Simulation summary

## La2Pd6Sn [P-3m1, trigonal]
r²SCAN+D3(BJ)-ATM results
ΔH_f: -0.80 eV per atom

## HfZr2NbN4 [R3m, rhombohedral]
TM results
DOS near E_F (about ±0.2 eV): 0.367 states/eV per atom

## Be17Hf2 [R-3m, rhombohedral], Zr_Hf center, 1 in 4
DFT-PBEsol results
DOS near E_F (about ±0.4 eV): 0.159 states/eV per atom

## TaIrGe [F-43m], Ru substituting for Ir, 1 in 8
optB88-vdW results
remark: doubtful: it includes the strain energy of another functional's geometry
substitution energy: 1.26 eV

## CrCuAl [P4/nmm, tetragonal], Ga_Al center, 1 in 8
DFT-r2SCAN results
substitution energy: 0.39 eV

## LaCo2 [Fd-3m, cubic], Ni_Co center, 1 in 16
DFT-PBEsol results
remark: doubtful
DOS near E_F (about ±0.4 eV): 1.455 states/eV per atom
cell spin magnetic moment: 0.000 μB
spin polarization near E_F: -1.26 %

## Be2Hf [P6/mmm], (11-20) surface, 7.5 Å film
DFT-PBEsol results
vacuum work function: 4.35 eV

## Sn4S5SeTe2 [Pm, monoclinic], Br_S center (site 5 of 5), 1 in 10
r²SCAN+D3(BJ) results
DOS near E_F (about ±0.4 eV): 0.238 states/eV per atom

## Na3CrCl6 [P-31c, trigonal], Br_Cl center, 1 in 24
DFT-r2SCAN results
substitution energy: 0.46 eV

## LuTeH [P-6m2, hexagonal], (11-20)-oriented surface, 7.7 Å film
HISS results
theoretical bandgap energy: 2.45 eV

## PtPdV6Ge4 [Pm, monoclinic]
PET-OMat-S (machine-learned potential) results
mean atomic volume: 14.4 Å^3/atom

## In3Al3P5Sb [Pm, monoclinic], Ru_In center (next to 4 P), 1 in 6
DFT-PBEsol results
remark: doubtful
cell spin magnetic moment: 0.335 μB
maximum spin magnetic moment on a single atom: 0.151 μB